## MoWZr (space group Imma), (103) slab
r²SCAN results
E_vac − EF: 3.9 eV

## Ni6Sc2B (space group Fm-3m)
r²SCAN results
E_form: -0.5 eV atom⁻¹

## Cu2Zn2Ge3I12 (space group C2/m)
r2SCAN+rVV10 results
calculated bandgap: 2.0 eV

## Li4NaRb2SbTe2 (space group I4/mmm)
HSE06+D3 results
average volume per atom: 25 Å³/atom